Computed values

compound & symmetry & system & theory & result \\
\hline
Pd$_2$Pt$_4$Ge$_3$ & Amm2, orthorhombic & (010) facet, 5.8 Å film & LDA & ⟨d$_{NN}$⟩ 2.470 Å; film thickness measured between the outermost atomic centers 4.078 Å; shortest nearest-neighbor distance 2.461 Å \\
AuAg & R$\bar{3}$m, rhombohedral & (11$\bar{2}$0) facet, 5.8 Å film & PBE & ⟨d$_{NN}$⟩ 2.808 Å; film thickness measured between the outermost atomic centers 4.318 Å; shortest nearest-neighbor distance 2.790 Å \\
AlBr3 & C2/m & sheet, 2 layers & PBE+D3(BJ) & ⟨d$_{NN}$⟩ 2.509 Å; vertical distance between the top and bottom atoms 9.155 Å; average spacing between neighboring layers 6.260 Å \\
CaSiTe3 & R3m & sheet, 2 layers & rev-vdW-DF2 & ⟨d$_{NN}$⟩ 2.908 Å; vertical distance between the top and bottom atoms 18.38 Å; average spacing between neighboring layers 10.78 Å \\
TiTaN2 & P-3m1 & (10-10) surface, 7.6 Å film & PBE & ⟨d$_{NN}$⟩ 2.110 Å; film thickness measured between the outermost atomic centers 6.299 Å; shortest nearest-neighbor distance 2.017 Å \\
θ-Al2Cu & I4/mcm & (101) surface, 9.4 Å film & PBEsol & ⟨d$_{NN}$⟩ 2.493 Å; film thickness measured between the outermost atomic centers 8.121 Å; shortest nearest-neighbor distance 2.425 Å \\
NiCu$_4$ & R$\bar{3}$m, rhombohedral & (10$\bar{1}$1) facet, 8.6 Å film & PBEsol & ⟨d$_{NN}$⟩ 2.439 Å; film thickness measured between the outermost atomic centers 7.932 Å; shortest nearest-neighbor distance 2.404 Å \\
WMoTe$_2$Se$_2$ & - & two-dimensional structure & PBEsol & ⟨d$_{NN}$⟩ 2.580 Å; vertical distance between the top and bottom atoms 3.752 Å; unit-cell parameter a 3.375 Å; b-axis lattice constant 5.823 Å; mean nearest-neighbour (NN) distance of selenium for a coordination number of 3 2.523 Å; mean nearest-neighbour (NN) distance of tellurium for a coordination number of 3 2.703 Å \\
InN & - & (10$\bar{1}$0) facet, 9.3 Å film & PBE & ⟨d$_{NN}$⟩ 2.113 Å; film thickness measured between the outermost atomic centers 7.248 Å; shortest nearest-neighbor distance 2.058 Å \\
In$_2$CTe & R3m, rhombohedral & (11$\bar{2}$0) facet, 3.9 Å film & PBEsol & ⟨d$_{NN}$⟩ 2.284 Å; film thickness measured between the outermost atomic centers 2.652 Å; shortest nearest-neighbor distance 2.105 Å \\
HfSiO$_4$ & Cmmm, orthorhombic & (010) facet, 6.5 Å film & LDA & ⟨d$_{NN}$⟩ 1.814 Å; film thickness measured between the outermost atomic centers 5.816 Å; shortest nearest-neighbor distance 1.713 Å \\
AuCu3-type ScIn$_3$ & Pm$\bar{3}$m, cubic & (111) facet, 7.7 Å film & PBEsol & ⟨d$_{NN}$⟩ 3.088 Å; film thickness measured between the outermost atomic centers 5.463 Å; shortest nearest-neighbor distance 3.020 Å \\
NaBiTe2 & R-3m & (11-20) surface, 4.5 Å film & PBE & ⟨d$_{NN}$⟩ 2.939 Å; film thickness measured between the outermost atomic centers 2.389 Å; shortest nearest-neighbor distance 2.886 Å \\
BaCuTeF & P4/nmm, tetragonal & (100) facet, 8.6 Å film & LDA & ⟨d$_{NN}$⟩ 2.532 Å; film thickness measured between the outermost atomic centers 6.918 Å; shortest nearest-neighbor distance 2.502 Å \\
orthorhombic Ca$_2$Sn & - & (001) facet, 19.2 Å film & PBE & ⟨d$_{NN}$⟩ 3.224 Å; film thickness measured between the outermost atomic centers 18.26 Å; shortest nearest-neighbor distance 3.104 Å \\
monoclinic ZrO2 & P21/c & (001) surface, 10.6 Å film & PBE & ⟨d$_{NN}$⟩ 2.015 Å; film thickness measured between the outermost atomic centers 10.06 Å; shortest nearest-neighbor distance 1.979 Å \\
Ni$_2$B & I4/mcm, tetragonal & (101) facet, 4.9 Å film & PBE & ⟨d$_{NN}$⟩ 2.048 Å; film thickness measured between the outermost atomic centers 3.537 Å; shortest nearest-neighbor distance 2.046 Å \\
In$_3$Al$_2$P$_5$ & R3m, rhombohedral & (11$\bar{2}$0) facet, 6.1 Å film & PBE & ⟨d$_{NN}$⟩ 2.435 Å; film thickness measured between the outermost atomic centers 4.721 Å; shortest nearest-neighbor distance 2.335 Å \\
InSb & Pmmn, orthorhombic & (010) facet, 17.5 Å film & LDA & ⟨d$_{NN}$⟩ 2.962 Å; film thickness measured between the outermost atomic centers 14.91 Å; shortest nearest-neighbor distance 2.943 Å \\
Pt$_2$Ni$_3$Cu & - & thin (001)-oriented layer, about 12 Å thick ({101} on the underlying tetragonal axes), with Co for the outermost Ni & LDA & ⟨d$_{NN}$⟩ 2.475 Å; vertical distance between the top and bottom atoms 10.36 Å; shortest interatomic distance between a substituted site and the remainder of the film 2.405 Å \\
Bi$_2$Sb$_2$Se$_3$S$_3$ & Cm, monoclinic & two-dimensional structure, 2 layers & PBE+D3(BJ) & ⟨d$_{NN}$⟩ 2.794 Å; vertical distance between the top and bottom atoms 16.12 Å; average spacing between neighboring layers 9.312 Å \\
RhCo & P$\bar{6}$m2, hexagonal & (11$\bar{2}$0) facet, 9.2 Å film & PBEsol & ⟨d$_{NN}$⟩ 2.468 Å; film thickness measured between the outermost atomic centers 7.866 Å; shortest nearest-neighbor distance 2.384 Å \\
In$_4$AlN$_5$ & C2/m, monoclinic & (110) facet, 9.1 Å film & PBEsol & ⟨d$_{NN}$⟩ 2.100 Å; film thickness measured between the outermost atomic centers 8.337 Å; shortest nearest-neighbor distance 1.896 Å \\
L12 LuPd$_3$ & - & (111) facet, 4.6 Å film & PBEsol & ⟨d$_{NN}$⟩ 2.760 Å; film thickness measured between the outermost atomic centers 2.261 Å; shortest nearest-neighbor distance 2.759 Å \\
Mo & - & (111) film, about 8 Å thick, with W for the outermost Mo & PBEsol & ⟨d$_{NN}$⟩ 2.553 Å; vertical distance between the top and bottom atoms 6.632 Å; shortest interatomic distance between a substituted site and the remainder of the film 2.447 Å \\
MoPBr & P6$_3$mc, hexagonal & two-dimensional structure, 3 layers & PBE+D3(BJ) & ⟨d$_{NN}$⟩ 2.494 Å; vertical distance between the top and bottom atoms 15.80 Å; average spacing between neighboring layers 6.188 Å \\
beta-Cu$_2$HgI$_4$ & I$\bar{4}$2m, tetragonal & (101) facet, 16.7 Å film & PBE & ⟨d$_{NN}$⟩ 2.623 Å; film thickness measured between the outermost atomic centers 15.60 Å; shortest nearest-neighbor distance 2.532 Å \\
VPtNi & Imm2, orthorhombic & (100) facet, 5.3 Å film & PBEsol & ⟨d$_{NN}$⟩ 2.444 Å; film thickness measured between the outermost atomic centers 3.770 Å; shortest nearest-neighbor distance 2.416 Å \\
rock-salt LuBi & Fm-3m & (001) surface, 6.2 Å film & PBE & ⟨d$_{NN}$⟩ 3.099 Å; film thickness measured between the outermost atomic centers 3.656 Å; shortest nearest-neighbor distance 3.099 Å \\
Ni$_2$PAs & C2/m, monoclinic & (010) facet, 3.5 Å film & PBEsol & ⟨d$_{NN}$⟩ 2.190 Å; film thickness measured between the outermost atomic centers 2.356 Å; shortest nearest-neighbor distance 2.152 Å \\
TaSi$_2$ & Fddd, orthorhombic & (001) facet, 10.8 Å film & PBE & ⟨d$_{NN}$⟩ 2.575 Å; film thickness measured between the outermost atomic centers 8.967 Å; shortest nearest-neighbor distance 2.531 Å \\
La$_2$Co$_3$ & Cmce, orthorhombic & (110) facet, 8.5 Å film & PBEsol & ⟨d$_{NN}$⟩ 2.412 Å; film thickness measured between the outermost atomic centers 7.924 Å; shortest nearest-neighbor distance 2.239 Å \\